Calculated properties

| Compound | Symmetry | System | Method | Remark | Result |
|---|---|---|---|---|---|
| BAs | - | Cl migration by the interstitial mechanism, zinc-blende, charge -1 | RPA+ on r2SCAN's orbitals | r2SCAN's gap at that k-point is only 0.41 eV in one structure, and the RPA is unsure at small gaps; this method missed its lab check | activation energy for 3D migration 1.69 eV |
| zircon-type HfSiO4 | I41/amd, No. 141 | Pt_i migration, q = 0 | HSE06 | - | migration barrier height along [0 0 1] 0.77 eV |
| α-quartz GeO2 | P3121, No. 152 | sulfur–vacancy pair moving on the oxygen sublattice, q = +2 | HSE06 | - | migration barrier height along [0 0 1] 2.92 eV; energy at the top of the highest solute-atom jump 2.08 eV |
| Ga2O3 | - | Ti migration by the vacancy mechanism, β-phase, on Ga's site, paired with a vacancy of Ga, charge -2 | HSE06 | r2SCAN's value in the smaller cell, where this and the later corrections are taken, differs from the larger cell's by 0.23 eV; this method missed its lab check | E_mig for diffusion along [0 1 0] 2.56 eV |
| Y2RhSi3 | P63/mmc, No. 194 | Si_i migration, path: the easiest | r2SCAN on a learned potential's paths | - | barrier height for migration 1.17 eV |
| HfO2 | Pca21 | Mo migration by the interstitial mechanism, polar orthorhombic, charge +2 | r2SCAN | If the spin changes on the way, to 2 unpaired electrons, the barrier in r2SCAN could be as low as 2.79 eV; If the spin changes on the way, to 2 unpaired electrons, the barrier in HSE06 could be as low as 2.98 eV | migration barrier height along [1 0 0] 2.91 eV; upper limit on E_mig for (0 1 0) in-plane diffusion 3.16 eV; three-dimensional diffusion barrier (upper limit) 3.93 eV |
| ZnSe | - | Zr_i migration, q = +2, unpaired electrons: 2 | r2SCAN | The search reached its limit of time before it had tried every likely hop, so a lower path is likelier than usual; If the spin changes on the way, to 0 unpaired electrons, the barrier in r2SCAN could be as low as 0.74 eV; If the spin changes on the way, to 0 unpaired electrons, the barrier in HSE06 could be as low as 0.90 eV | migration barrier for 3D diffusion 1.31 eV |
| corundum Al2O3 | - | Ru_i migration, q = +1, unpaired electrons: 1 | RPA+ on HSE06's orbitals | this method missed its lab check | barrier height for (0 0 1) in-plane migration 2.95 eV |
| orthorhombic YF3 | - | V_F migration, q = +1 | RPA+ on HSE06's orbitals | not checked against measurements | single-hop diffusion barrier at the second-shortest hop distance of 2.56 Å 0.19 eV |
| Ge | - | Ti_i migration, q = +1, unpaired electrons: 3 | HSE06 | - | activation energy for 3D migration 1.26 eV |
| AlN | - | Cl_i migration, q = -1 | HSE06 | r2SCAN's barrier changed by +0.32 eV from the smaller supercell to the larger, so it may not be converged in the cell's size; r2SCAN's value in the smaller cell, where this and the later corrections are taken, differs from the larger cell's by 0.33 eV; this method missed its lab check | barrier height for (0 0 1) in-plane migration 1.12 eV |
| hexagonal BN | P63/mmc, No. 194 | O_i migration, q = 0 | r2SCAN | - | migration energy for two-dimensional diffusion in the (0 0 1) plane 0.59 eV; three-dimensional diffusion barrier (upper limit) 1.96 eV |
| alpha-AgGaO2 | R-3m, No. 166 | V_Ag migration, ion charge: 1, path: the easiest | HSE06 on a learned potential's paths | - | barrier height for migration 0.55 eV |
| fluorite-type CaF2 | Fm-3m, No. 225 | W_i migration, q = +2 | HSE06 | 4 of the search's elastic bands or relaxations gave no result, which could hide a lower path; r2SCAN's barrier changed by -0.58 eV from the smaller supercell to the larger, so it may not be converged in the cell's size; The program warned of excitonic_instability at the lowest form or on the highest hop, so an electronic state may not be the lowest; At the highest saddle the closed shell isn't the lowest electronic state | migration barrier for 3D diffusion 3.65 eV |
| ZnTe | - | S_i migration, q = -2 | HSE06 | - | migration barrier for 3D diffusion 0.99 eV |
| ZnS | F-43m | Cd migration by the vacancy mechanism, zinc-blende, on Zn's site, paired with a vacancy of Zn, charge -2 | HSE06 | - | migration barrier for 3D diffusion 1.36 eV; energy at the top of the highest solute-atom jump 0.80 eV |